DFT results

formula  symmetry  system  method  remark  E − E(C2/m order, 50% unlike pairs) [meV/atom]
In5Al3N8  C2/m  C2/m order with 58% unlike pairs  vdW-DF2  doubtful: it includes the strain energy of another functional's geometry  -37.83
Pt$_3$S$_2$Se$_4$  #8  -  optB88-vdW  doubtful: it includes the strain energy of another functional's geometry  1.550
MgZn$_2$O$_3$  #164  -  GGA-PBE  doubtful: it includes the strain energy of another functional's geometry  2.425
WMo2N3  Cm  -  LAK  doubtful: it includes the strain energy of another functional's geometry  0.634